[SOGGA] triclinic cesium potassium lead chloride (Cs2KPb2Cl8) (P-1, No. 2) (remark: doubtful: it includes the strain energy of another functional's geometry): formation energy = -1.41 eV atom⁻¹
[r2SCAN+rVV10] monoclinic iridium cobalt nickel germanide (IrCo2NiGe4) (Pm, No. 6): formation energy = -0.21 eV atom⁻¹
[DFT-HSE06] rhombohedral Lu-Co-Ni-Zn compound Lu4Co2NiZn (R-3m, No. 166): formation energy = -0.15 eV atom⁻¹
[WC] monoclinic scandium zirconium titanium oxide (Sc6ZrTiO2) (Cm, No. 8) (remark: doubtful: it includes the strain energy of another functional's geometry): formation energy = -1.26 eV atom⁻¹
[AM05] cubic Ni-Au-Sn compound NiAuSn (F-43m, No. 216): formation energy = 0.12 eV atom⁻¹
[DFT-PBEsol] rhombohedral Ag-In-Sn-Bi compound Ag3InSnBi (R3, No. 146): formation energy = 0.05 eV atom⁻¹
[PBEsol+D3(BJ)] trigonal Zn6S4SeTe (P3m1, No. 156) (remark: doubtful: it includes the strain energy of another functional's geometry): formation energy = -0.68 eV atom⁻¹
[DFT-PBEsol] tetragonal Zn-Ni-Ag-Ga compound Zn4NiAgGa2 (P4/mmm, No. 123): formation energy = -0.01 eV atom⁻¹
[DFT-r2SCAN] tetragonal Fe-Al-Sn compound FeAlSn (I4mm, No. 107): formation energy = 0.17 eV atom⁻¹
[rev-vdW-DF2] VSSe (Cm): formation energy = -0.88 eV atom⁻¹
[GAM] tetragonal MgZn4SSe4 (I-4m2, No. 119): formation energy = -0.61 eV atom⁻¹
[MACE-MPA-0 (machine-learned potential)] monoclinic cesium nickel telluride (Cs2NiTe2) (C2/m, No. 12): formation energy = -0.66 eV atom⁻¹